| compound | case | method | remark | result |
|---|---|---|---|---|
| a-SiO$_2$ with a surface OH coverage of 4.1 per nm² | reaction O-H* + MoCl5 → O-MoCl4* + HCl at a full inhibitor layer of phenylphosphonic acid (bound by PhPO3H2 + OH* → PC6H6O3* + H2O; 3.4 per nm²), lateral cell area 1.45 nm², under 10 Pa of gas | transition-state theory on r2SCAN+rVV10 | not checked against measurements; from a constrained structure, not a true saddle; one patch of a glass that a learned potential made; the slab has a lower form; with estimated vibrations | log10 of the forward prefactor in s⁻¹ at 400 °C, with the adsorbed state as the initial state 12.2; decadic logarithm of the rate coefficient in s⁻¹ for reaction out of the adsorbed state at 400 °C -18.6 |
| low-density amorphous structure of InGaZnO$_4$ at 5.24 grams per cubic centimetre | In atom (bonded to 6 O; 3.88 Å from the defect) at interstitial H (charge +1; as a hydroxyl; nearest metals Zn at 2.5 Å, Zn at 2.6 Å, Zn at 2.6 Å, In at 2.7 Å and In at 3.2 Å) | r²SCAN | such values missed their lab check, which had only other elements; a learned potential made the glass; includes a lasting rearrangement of the glass | C_Q(¹¹⁵In) 295 MHz; asymmetry parameter of the nuclear quadrupole interaction 0.54 |
| the reaction RuCp2* + H* → Ru(Cp)* + CpH* on Ru(10-15) | - | RPBE//rev-vdW-DF2 | only an estimate, as no saddle converged | activation barrier from reactants adsorbed at infinite separation 1.14 eV |
| decomposition of adsorbed Mo(PF$_2$)$_2$(PF$_3$)$_3$ to adsorbed Mo(PF$_2$)(PF$_3$)$_3$ and adsorbed PF$_2$ on the Mo(110) surface | - | harmonic transition-state theory on optB88-vdW//rev-vdW-DF2 | the same calculation in rev-vdW-DF2 missed its lab check on barriers; a bond is so stretched that an adsorbate may be little more than its pieces; the path may not begin at the reactant's pose | log10(k$_1$/s⁻¹), forward step, T = 200 °C 9.3; log10(k$_1$/s⁻¹), forward step, T = 300 °C 9.9; log10(k$_1$/s⁻¹), forward step, T = 400 °C 10.4 |
| monoclinic hafnia | Co atom occupying a Hf lattice site (Co$_{\mathrm{Hf}}$), net spin moment: 4 μB for charge -1, 3 μB for charge -2 | HSE | such energies were too low in their lab check | vertical optical emission energy, conduction band to defect, charge -1 before capture 2.55 eV; vertical absorption energy for exciting an electron from the defect at charge -2 to the conduction band 4.49 eV |
| Si3N4 | recoiling N atom, β-Si3N4 structure, off the threefold axes, bonded to 3 Si, 182-atom cell at 0 K, kicked along [-0.03 -0.1 0.13 1], 60° from pointing at a bonded neighbour, on a line that passes 0.3 Å from the Si atom 3.4 Å ahead | r2SCAN molecular dynamics | - | highest kinetic energy reached by any atom except the primary knock-on atom after a recoil of 11.9 eV 1.4 eV; highest kinetic energy reached by any atom except the primary knock-on atom after a recoil of 14.3 eV 1.2 eV; highest kinetic energy reached by any atom except the primary knock-on atom after a recoil of 17.2 eV 1.4 eV; highest kinetic energy reached by any atom except the primary knock-on atom after a recoil of 20.6 eV 2.4 eV; highest kinetic energy reached by any atom except the primary knock-on atom after a recoil of 24.8 eV 4.9 eV; highest kinetic energy reached by any atom except the primary knock-on atom after a recoil of 29.7 eV 8.1 eV |
| otherwise clean Si(001)-2×1, strained by −1.5% in its plane | reaction Cl* + H* → HCl(g) (recombinative desorption) at neighbouring atoms of two dimers in one row (Si-Cl and Si-H), 2.29 nm² cell | RPBE//r2SCAN+rVV10 | not checked against measurements; a state with two lone dangling bonds may have a lower, spin-polarized form | energy of reaction to the separated products 1.94 eV |
| butanal adsorbed on TiN(111), with a full layer of O in the places of the next N | molecularly adsorbed at 1.08 per nm² | r2SCAN+rVV10 | an idealized termination; a bond of the surface opens | surface deformation energy 1.49 eV; adsorbate distortion energy 0.18 eV; interaction energy of the deformed adsorbate and surface -2.46 eV; E$_{ads}$,nl (nonlocal dispersion part of the adsorption energy) -0.25 eV |
| bare W(110) slab | reaction RuO4 → RuO3* + O*, A = 1.13 nm² per cell | RPBE//r2SCAN+rVV10 | not checked against measurements; other bonds change too | adsorbed-product state energy with respect to the isolated reactants -7.82 eV |
| rupture of the Si–O bond of the HSQ model compound SiH$_2$(OSiH$_3$)–OSiH$_3$ by the HF$_2$⁻ anion in aqueous media | associative pathway, 3 additional explicit waters, etchant concentration 1 mol/L | r2SCAN-D4/SMD//B3LYP-D4 | this method missed its lab check | Gibbs free energy barrier at 25 °C (largest rise from the reactants or any preceding minimum) 45.7 kJ/mol; common logarithm of the transition-state theory (TST) rate per bond per second in 1 molar etchant at 25 °C 4.8 |